compound; space group; case; theory; remark; result
ZrBe2; P6/mmm; r2SCAN structure; r2SCAN + Boltzmann transport with a constant mean free path; "this method missed its lab check; the lattice has imaginary phonons at 295 K in one or more functionals"; "295 K ordinary Hall coeff. (low field, B along a, − for electrons, + for holes) 0.485 ×10⁻¹⁰ m³/C; normal Hall coefficient at 295 K in a weak magnetic field parallel to c (negative for n-type conduction) 3.35 ×10⁻¹⁰ m³/C; directionally averaged low-field Hall coefficient R0 at T = 295 K 1.44 ×10⁻¹⁰ m³/C"
AlSb; F-43m; Ti on Al's site at the intrinsic stacking fault on (111), charge +1, relative to its site in the bulk on the polar fault's lower-energy side; PBEsol on rescaled r2SCAN geometries (VASP); "not checked against measurements; uncertain by about 0.005 eV from the potential step across the fault"; "relative energy of the site with local hexagonal stacking 0.5 Å from the fault midplane on the cation-face side -0.054 eV; relative energy of the site in a hexagonally stacked layer 3.1 Å from the fault centre towards the anion-terminated face -0.047 eV"
InGaZnO4 in the amorphous state; -; "Ga atom (neighbours O at 1.85, 1.85 and 1.85 Å; H at 1.65 Å; nearest metal Zn at 3.03 Å; 1.65 Å from the defect) at an O vacancy holding one H (charge +1; as H on metal; the missing O was bonded to 2 Ga and 1 Zn; nearest metals Ga at 1.8 Å, Zn at 1.8 Å, Ga at 2.9 Å, Zn at 3.8 Å and Ga at 3.9 Å)"; LAK on r2SCAN geometries; "such values missed their lab check; a learned potential made the glass"; "C_Q(⁷¹Ga) 15.8 MHz; electric-field-gradient (EFG) asymmetry η 0.67"
monoclinic HfO2; P21/c; Ni on Hf's site, charge -1, spin 1/2, about C1 symmetry; hybrid DFT (HSE06); the ground state is unsure; "spin population summed over all Hf atoms 0.01 electrons; spin population summed over all Ni atoms 1.02 electrons; spin population summed over all O atoms -0.04 electrons"
amorphous In-Ga-Zn oxide (In:Ga:Zn = 1:2:1); -; "In atom (neighbours O at 2.06, 2.15, 2.15 and 2.35 Å; H at 1.86 Å; nearest metal Ga at 2.92 Å; 1.86 Å from the defect) at an O vacancy holding one H (charge 0; as H on metal; the missing O was bonded to 2 In and 1 Ga; nearest metals Zn at 1.7 Å, Ga at 1.9 Å, In at 2.4 Å, In at 2.5 Å and In at 3.8 Å)"; LAK on r2SCAN geometries; "a learned potential made the glass; it may ionize in a larger cell; this form is never the stable one in HSE06"; "s-like net spin within the atom's PAW radius 0.064 electrons; α minus β p-electron population in the atom's PAW sphere 0.053 electrons; local d spin magnetization in the PAW sphere 0.005 electrons"
wurtzite ZnO; P6_3mc; Zn-site Ca (CaZn), neutral, 1e20 defects/cm³, averaged over directions; PBEsol (partly with r2SCAN force constants) + T-matrix and Boltzmann transport; the same calculation in r2SCAN missed its lab check; "κph at 300 K for a 20 nm phonon-boundary scattering length 9.53 W m⁻¹ K⁻¹; κph at 300 K for a 100 nm phonon-boundary scattering length 17.8 W m⁻¹ K⁻¹; κph at 300 K for a 1000 nm phonon-boundary scattering length 28.1 W m⁻¹ K⁻¹"
2H-MoTe2; P63/mmc; Ge on Te's site; r2SCAN+rVV10 with HSE06 band edges; "a lower state may be missing; such peaks were too low in GaN"; peak emission energy Eem for hole capture at charge -1 (if radiative) 0.58 eV
the aqueous cleavage of the Al-N bond of Al(OH)2(H2O)-NHAl(OH)2(H2O) (a cluster model of AlN) by H2PO4⁻; -; 3 further explicit waters, etchant at 1 mol/L, a path on which the metal first binds the new group; r2SCAN-D4/SMD//B3LYP-D4; "this method missed its lab check; includes the metal's uptake of water; the metal may hold too few waters; forms with a further bridge, which can be much lower, were left out"; "ΔG(separated reactants → reactant complex) at 25 °C -32.2 kJ/mol; free energy of the Al–O bond-forming transition state TS1 relative to the isolated reactants at 25 °C -3.0 kJ/mol; ΔG of the intermediate vs. separated reactants (bond intact, new ligand other than H2O on the metal, 25 °C) -48.9 kJ/mol; Gibbs energy at 25 °C of the second transition state, where the aluminum–nitrogen bond breaks, referenced to infinitely separated reactants -6.8 kJ/mol; Gibbs free energy of the product complex relative to the separated reactants at 25 °C -87.3 kJ/mol"
H-terminated Si(001)-(2×1); -; reaction SiH2(g) + H* → SiH3* (insertion in a surface bond) at a surface Ge atom next to Si, 2.36 nm² cell; RPBE//r2SCAN+rVV10; "not checked against measurements; a structure isn't fully relaxed"; reaction energy relative to the separated reactants -2.59 eV
vacant O site in amorphous In–Zn oxide (In:Zn = 5:1); -; 174-atom sample no. 3; r2SCAN + transition-state theory; "a learned potential made the glass; not checked against measurements; corrected for the glass's own relaxation"; "activation energy Ea for diffusion of the defect with charge +2 between 100 and 400 °C 1.12 eV; Arrhenius pre-exponential of the diffusivity as log10(D0 in cm²/s), q = +2, T = 100–400 °C -0.7"
solid Ta2I10; -; molecular crystal, space group P-1, 1 formula unit per primitive cell, hypothetical packing copied from the Nb analogue; PBE0-D4//rev-vdW-DF2; "the same calculation in rev-vdW-DF2 missed its lab check on differences between like compounds; melting and decomposition are ignored; the crystal's vibrations may need more k-points"; "log10 vapour pressure (Pa) at 25 °C -9.1; log10 vapour pressure (Pa) at 225 °C 0.6; log10 vapour pressure (Pa) at 275 °C 1.9; log10 vapour pressure (Pa) at 325 °C 3.0; subl. temp. (VP = 1 mmHg) 556 K"
a 4-atom Rh cluster on Cu(111); -; lowest form found, unreacted with the surface; r2SCAN+rVV10 in VASP; this method missed its lab check; energy released per atom on forming the adsorbed cluster from free gas-phase atoms (positive if exothermic) 4.47 eV
the gas-phase ion-pair formation e⁻ + ZrS → Zr⁺ + S⁻ + e⁻; -; -; ωB97M-V//ωB97X-D3(BJ); "not checked against measurements; a ground state's spin is unsure; spin-contaminated; an atom's spin-orbit lowering may be too small"; thermochemical threshold at 0 K 9.88 eV
atomic N adsorbed on 4H-SiC(0001), with one OH on each top Si atom; -; coverage 1.02 per nm²; r2SCAN+rVV10; "an idealized termination; at best metastable, as a reacted form is lower in r2SCAN+rVV10"; shortest nonbonded N···H distance between adsorbate N and surface H 2.57 angstrom
gaseous RhMe2⁺; -; triplet, cation of: dimethylrhodium; ωB97M-V//ωB97X-D3(BJ); "the singlet is spin-contaminated, so the true gap may differ much; a ground state's spin is unsure"; singlet–triplet electronic energy gap (ES − ET) -0.06 eV
the reaction SiF3CH3* → SiF2CH3* + F* on Si-terminated PtSi(011) (axes b < a < c); -; -; r2SCAN+rVV10//rev-vdW-DF2; not checked against measurements; surface reaction energy ΔE, each adsorbate in its own cell -1.17 eV